Within HSE06-D3(BJ)//r2SCAN+rVV10, the reaction H(g) + Cl* → HCl(g) (abstraction by a radical) at a surface Si atom on Cl-terminated Si(001)-(2×1) (2.36 nm² supercell) (remark: r2SCAN+rVV10 missed its lab check on barriers) is found to have an activation barrier (from the adsorbed state) of 0.36 eV, a transition-state energy (relative to the separated reactants) of 0.34 eV, a reverse barrier (from the adsorbed products) of 0.88 eV and an overall barrier (largest rise from any state to a later one, desorption included) of 0.36 eV.

hydrolytic cleavage of the germanium–tellurium bond of the GeTe model compound GeH2(OH)-TeGeH3 by H3O⁺ in aqueous acid (microsolvated by 3 additional H2O, c(etchant) = 1 mol/L, direct path without an adduct) was studied in PBE0-D3(BJ)/SMD//B3LYP-D4 (remark: this method missed its lab check; probably too high, as the hydronium must stay beside the bond), where its Gibbs energy of the reactant complex relative to the separated reactants (25 °C) equals 14.4 kJ/mol, its Gibbs energy of the first transition state relative to the separated reactants (3 H transfers, 25 °C) equals 93.1 kJ/mol, its Gibbs energy of the intermediate relative to the separated reactants (with the bond whole, 25 °C) equals 90.3 kJ/mol, its Gibbs energy of the second transition state relative to the separated reactants (Ge-O forms and Ge-Te breaks, 25 °C) equals 101.3 kJ/mol and its Gibbs energy of the product complex relative to the separated reactants (25 °C) equals 58.1 kJ/mol.

The reaction N-H* + BCl3 → N-BCl2* + HCl on a-Si2N2O surface with 1.7 NH2 nm⁻², 3.4 OH nm⁻² and 3.4 NH nm⁻² (A = 1.18 nm², P = 10 Pa) was studied in transition-state theory on ωB97M-V//r2SCAN+rVV10 (remark: not checked against measurements; its edge-sharing tetrahedra may be unusually reactive; one patch of a glass that a learned potential made; the adsorbed by-product has given its proton to another atom; the slab has a lower form; with estimated vibrations), where its Arrhenius activation energy of desorption of the gaseous product (250 °C) equals 0.43 eV and its log10 of the rate constant of desorption of the gaseous product in s⁻¹ (250 °C) equals 11.8.

The reaction Ru(EtCp)2 → C14H17Ru* + H* (by C-H scission; Ru(EtCp)2 = bis(ethylcyclopentadienyl)ruthenium) at a full inhibitor layer of iodoethane (bound by EtI → C2H4* + I* + ½ H2; 2.5 per nm²) on Ru (0001), bare (surface cell area 1.57 nm²) was studied in rev-vdW-DF2//r2SCAN+rVV10 (remark: not checked against measurements; the inhibitors move aside, over an unknown barrier), where its transition-state energy (relative to the separated reactants) equals 0.60 eV, its activation barrier (from the adsorbed state) equals 1.40 eV, its shift of the transition-state energy by the inhibitor (inhibited less uninhibited surface, each at its best site) equals 2.43 eV and its reaction energy (from the separated reactants to the adsorbed products) equals 0.16 eV.